- GdNi3 in R-3m, (0001) surface, ending in half a plane of Ni over Gd: r2SCAN meta-GGA tensile surface stress averaged over directions 3.4 N/m
- Rh2CuGe in Fm-3m, (100) surface, ending in half a plane of CuGe over 2 Rh: r2SCAN meta-GGA tensile surface stress averaged over directions 2.1 N/m